DFT results

Within r2SCAN, harmonic, HfNb3C4 (Pm-3m, #221) is found to have a lowest Γ-point optical phonon frequency (r2SCAN, negative if imaginary) of 182 cm⁻¹, an ω_max(Γ) (r2SCAN, no LO-TO splitting) of 634 cm⁻¹, a lowest wavenumber of the cell-doubling phonons calculated with r2SCAN (negative if imaginary) of 32 cm⁻¹, a max. imag. phonon freq. (r2SCAN, listed as negative, 0 if none) of 0 cm⁻¹, a maximum phonon frequency (r2SCAN) of 728 cm⁻¹ and an average phonon frequency ⟨ω⟩ calculated with r2SCAN of 372 cm⁻¹.
Ga2GeTe (I-42d, #122) (carriers: electrons) was studied in HSE06 with spin-orbit coupling where it matters, over all directions, where its effective mass of electrons equals 0.06 mₑ.
Within r2SCAN+rVV10, CsAgHfSe3 (Cmcm, #63) is found to have a net magnetic moment μ of 0.00 Bohr magnetons per atom.
AgZn2InTe4 (I-4, #82) was studied in HSE06, where its theoretical smallest valence-to-conduction band separation at the same k-point equals 1.34 eV.
ZrTi15S32 (R-3m, #166) was studied in r2SCANh, where its average volume per atom equals 19.9 Å³ per atom.
Zn4TeS3 (P-43m, #215) was studied in HSE06+D3, where its theoretical band gap E_g equals 2.32 eV.
Within r2SCAN+rVV10, the yttrium dodecaboride (311) surface (Fm-3m, #225) is found to have a surface energy per unit area of 3.26 J/m2.
MgIn2Se2S2 (R-3m, #166) was studied in r2SCAN, where its heat of formation equals -1.00 eV/atom.
AlSiSe (R-3m, #166) was studied in r2SCAN, where its donor level depth E_C − E_D (hydrogenic model) equals 163.4 meV, its a_B* of a hydrogen-like donor equals 5.48 Å and its static relative permittivity ε_r screening a point charge equals 8.1.
Within r2SCAN, Lu7Y8RuO16(O2)8 (Cm, #8) (remark: the magnetic order is undecided) is found to have a net magnetic moment μ of 0.10 Bohr magnetons per atom.
In8BiAs7 (F-43m, #216) was studied in HSE06, where its theoretical band gap E_g equals 0.00 eV.
Within r2SCAN, Ag7Al3 (C2/m, #12) is found to have a mass per unit volume of 8.40 g/cm3, an energy above the lowest-energy combination of other phases of 28 meV per atom, a cohesion energy of 3.12 eV/atom and an electronic DOS g(E_F) of 0.26 per eV per atom.